DFT results

Q: What does r2SCAN give for ruthenium (P6₃/mmc) ([21̄1̄3] tensile deformation with full transverse and shear relaxation)?
A: The lateral strain ε_lat parallel to [011̄0] at 1% axial extension is -0.2 %, the lateral strain ε_lat parallel to [011̄0] at 2.5% axial extension is -0.5 % and the lateral strain ε_lat parallel to [011̄0] at 5% axial extension is -1.0 %.